DFT results

| formula | space group | system | theory | remark | result |
|---|---|---|---|---|---|
| amorphous In-Ga-Zn oxide (In:Ga:Zn = 4:2:3) | - | O atom (neighbours Ga at 1.87 Å (which has 4 O), Ga at 1.90 Å (4 O), In at 2.23 Å (5 O), In at 2.62 Å (5 O); 2.4 Å from the defect) at an O vacancy holding one H (charge +1; as H on metal; the missing O was bonded to 3 In; nearest metals In at 2.0 Å, In at 2.2 Å, In at 2.2 Å, Ga at 3.0 Å and Zn at 3.1 Å) | r2SCAN ΔSCF | not checked against measurements; a learned potential made the glass; without the cell's charged background, about 0.2 eV higher per unit of positive charge | O 1s core-level shift (CLS) from the mean O binding energy in the pristine film 0.54 eV |
| wurtzite Zn0.67Mg0.33O with Sr on 4.17% of the cation sites | - | stress-free, one quasi-random Zn30Mg16Sr2O48 cell | r2SCAN+rVV10 | this method missed its lab check | ε$_∞$ perpendicular to c 3.64; electronic contribution-only relative permittivity ε$_∞$,33, 3 ∥ c 3.71 |
| fluorinated bixbyite In2O3(111), with 3.4 F per nm² | - | reaction InBr* + 2 F* → In vacancy + InF2Br(g) at a top In atom (originally bonded to 3 O and 3 F), 1.78 nm² cell | HSE06-D3(BJ)//r2SCAN+rVV10 | not checked against measurements | etch product desorption energy 6.01 eV |
| the reaction SiHCl* → SiH* + Cl* on Co(0001) | - | - | RPBE//rev-vdW-DF2 | - | intrinsic activation energy of the surface step, from the adsorbed reactant 0.14 eV |
| isolated neutral Ti–Cd atom pair | - | lowest electronic state found, classical scattering, repulsive part of the potential, vs. center-of-mass energy | scalar-relativistic LDA | not checked against measurements | momentum-transport cross section for collisions at 100 eV 4.22 Å²; momentum-transport cross section for collisions at 300 eV 2.56 Å²; momentum-transport cross section for collisions at 1000 eV 1.39 Å²; momentum-transport cross section for collisions at 3000 eV 0.715 Å² |
| Σ5 (430)/(100)[001] asymmetric tilt grain boundary in CsCl-type NiAl | - | - | LAK + Landauer transport | the same calculation in r2SCAN missed its lab check on pure metals' clean boundaries | resistance-area product 0.990 fΩ m²; ⟨R⟩ for electrons impinging from the (430) grain 51.0 %; ⟨R⟩ for electrons impinging from the (100) grain 48.6 %; Landauer conductance per unit cross-sectional area 0.5029 ×10¹⁵ S/m² |
| bare Cu(111) | - | ordered monolayer of the amine C6H7N (R-NH2 → RNH2*, R = phenyl) | BEEF-vdW on rev-vdW-DF2 geometries | this kind of calculation missed its lab check; at one density or more, not every molecule is bonded to the surface | packing density with the lowest energy per molecule among 3.64, 4.55 and 5.21 3.64 molecules/nm² |
| *Ta(CH3)3Cl2 + *AlCl3 → *Ta(CH3)3Cl + *AlCl4 on Al-terminated Al3Ta(110) | - | - | optB88-vdW//rev-vdW-DF2 | the same calculation in rev-vdW-DF2 missed its lab check; an adsorbed state has a lower form, perhaps behind a barrier; the barrier may be too low, as DFT didn't follow the whole path | activation energy relative to the separately adsorbed reactants 0.48 eV |
| reduced-density amorphous InGaZnO$_4$ (ρ = 5.53 g cm⁻³) | - | O atom (bonded to 2 In and 2 Zn; 3.37 Å from the defect) at an O vacancy (charge +2; the missing O was bonded to 3 In and 1 Ga; nearest metals In at 1.7 Å, Ga at 2.5 Å, In at 2.5 Å, In at 2.6 Å and Zn at 3.0 Å) | DFT-r2SCAN | such values missed their lab check; a learned potential made the glass; includes a lasting rearrangement of the glass; the sign means little, as η is near 1 | oxygen-17 quadrupolar coupling C_Q 2.31 MHz; quadrupolar asymmetry 0.95 |
| α-PbO2-type TiO2 with 2 Bi for Ti and 1 O vacancy in 16 formula units | - | lowest arrangement found, stress-free | DFT (LDA) | the same calculation in r2SCAN+rVV10 missed its lab check; the rutile cell can't hold a distortion that may lower it; the α-PbO2-type cell is partly reconstructed; these methods wrongly put other TiO2 phases below rutile; the α-PbO2-type cell's phonons weren't tested | ΔE vs. rutile -80.6 meV per formula unit |
| hexagonal La2O3 | P-3m1 | vacancy of O, charge -1, spin 1/2, on the O site with 6 La at a mean 2.73 Å, about C3v symmetry, nucleus: La with 6 O at 2.34 to 2.73 Å, 6.13 Å from the atom with the most spin, mean of 3 alike | r2SCAN on HSE06 geometries | hardly checked against measurements for such a metal; this charge is never the stable one; the defect's images may have set the spin's place; the orbital term is left out, and may be large; the isotropic part lacks core polarization | A$_{iso}$(¹³⁹La) -7.67 MHz; axial component T of the ¹³⁹La A-tensor (A∥ = a$_{iso}$ + 2T) -0.72 MHz |
| Ni3Bi2S2 | C2/m | r2SCAN structure, axes c < b < a | r2SCAN + Boltzmann transport with a constant mean free path | this method missed its lab check; the bands' parts of the mean Hall coefficient nearly cancel, so unequal scattering could change even its sign | effective carrier density derived from the magnitude of the averaged Hall coefficient at 295 K 5.45 ×10²² cm⁻³; Hall-effect mobility at 295 K per nm of carrier mean free path 0.532 cm²/(V s) |
| atomic H on the Ni/Si-terminated NiSi(111) surface | - | axes b < a < c, 1.3 H atoms/nm², most stable site | rev-vdW-DF2 | - | max. host atom displacement 0.08 Å; host deformation energy 0.06 eV |
| SiC | F$\bar{4}$3m, No. 216 | substitutional As on the Si sublattice at an anti-phase boundary on (110), after in-plane rigid-body translation from the ideal configuration, in the +1 charge state | HSE06 on r2SCAN geometries | not checked against measurements | E$_{seg}$ at the site nearest the fault plane, negative for binding -0.937 eV |
| gas-phase dissociative ionization e⁻ + MoCl2(NCMe) → MoCl(NCMe) + Cl⁺ + 2 e⁻ | - | NCMe: acetonitrile | ωB97M-V//ωB97X-D3(BJ) | not checked against measurements; a ground state's spin is unsure | thermochemical threshold at 0 K 17.19 eV |
| amorphous In-Ga-Zn oxide (In:Ga:Zn = 2:1:3) | - | Zn atom (bonded to 4 O; 2.11 Å from the defect) at an O vacancy (charge +2; the missing O was bonded to 2 In and 1 Zn; nearest metals Zn at 2.1 Å, In at 2.2 Å, In at 2.3 Å, In at 3.3 Å and Zn at 3.5 Å) | LAK on r2SCAN geometries | such values missed their lab check; a learned potential made the glass | zinc-67 quadrupolar coupling C_Q 43.3 MHz |